DFT results

According to r2SCAN on HSE06 geometries, F on O's site next to N on O's site in InGaZnO4 (P2/m) (Ga and Zn ordered in rows, charge +1, spin 1/2, on the O site with 2 Ga and 2 Zn at a mean 2.03 Å and the O site with 3 In and 1 Zn at a mean 2.12 Å, about Cs symmetry, nucleus: Zn with 4 O at 1.94 to 2.02 Å, 2.57 Å from the atom with the most spin) (remark: the isotropic part lacks core polarization) has an isotropic ⁶⁷Zn hyperfine coupling a of -16.8 MHz and an axial ⁶⁷Zn hyperfine coupling b (A∥ = a + 2b) of 2.33 MHz.